Simulation summary

DD-RSH-CAM gives tellurium-site bismuth (BiTe) in rhombohedral germanium telluride (remark: this method missed its lab check) a most positive stable charge of 0.00 e and a lower limit of the stable charge states of -1 e.
DD-RSH-CAM gives germanium-site aluminum (AlGe) in α-germanium selenide (remark: this method missed its lab check) a most positive stable charge of 1 e and a lower limit of the stable charge states of -1 e.
r2SCAN with HSE06 band edges predicts that Y on Hf's site in HfZrO4 (P-1) (an ordered alloy) (remark: this method missed its lab check) has a most positive stable charge of 1 e and a lower limit of the stable charge states of -1 e.
DFT-HSE06 gives Cu_Mo in free-standing monolayer 2H-MoTe2 a stable charge state, max. of 1 e and a lower limit of the stable charge-state range of -1 e.
r2SCAN with HSE06 band edges gives titanium-site niobium (NbTi) in tetragonal lead titanate (P4mm, tetragonal) (remark: a further charge may be stable; this method missed its lab check) a most positive stable charge of 1 e and a lower limit of the stable charge states of 0.00 e.
DFT-HSE06 gives interstitial fluorine (F_{i}) in tetragonal barium titanate (P4mm, tetragonal) (remark: the perfect host is probably unstable at 0 K; a lower state may be missing; the guest may have taken a host atom's site; a further charge may be stable; this method missed its lab check) a most positive stable charge of 2 e.
DD-RSH-CAM gives Sb on Zn's site in Zn2SnO4 (P4122) (on the 4c site with 4 O neighbours at a mean 1.99 Å) (remark: a further charge may be stable) a most positive stable charge of 3 e and a lower limit of the stable charge states of 0.00 e.
r2SCAN with HSE06 band edges gives aluminum-site sodium (NaAl) in alpha-alumina (R-3c, rhombohedral) (remark: a further charge may be stable) a most positive stable charge of 0.00 e and a lower limit of the stable charge states of -2 e.